Compound; Symmetry; System; Theory; Result
Ir2CoNiO6; Pmn21; -; r²SCAN+U; V/N 10 Å³/atom
HfMn6Ge6; P6/mmm; -; r²SCAN; net magnetization 0.0 Bohr magnetons per atom
Nb6C; P-3m1; -; r²SCAN; E_f 0.0 eV atom⁻¹
Au6Cs5(111); P4/mmm; -; r²SCAN; specific surface energy 0.2 J m-2
Sc2FeCuO5; Pmma; -; r²SCAN+U; "G-modulus 64 GPa; modulus of elasticity in tension 167 GPa"
MgCN2; R-3m; spin-unpolarized; r²SCAN+rVV10; V/N 11 Å³/atom
Sr3Cu2Se4; P-1; no spin; r²SCAN; V/N 27 Å³/atom
Hf2Mn4AuGa2C3; Cmcm; -; r²SCAN; net magnetization 0.0 Bohr magnetons per atom
RhSeF; P63mc; -; HSE; calculated lowest direct bandgap 3.06 eV
TaCu3O4; R-3; -; r²SCAN; E_f -1.5 eV atom⁻¹
Y2BiNiO6; P21/c; -; r²SCAN+U+rVV10; V/N 13 Å³/atom
BiIn2BaSb(01-18); R-3m; -; r²SCAN+rVV10; ionization potential (IP) 3.8 eV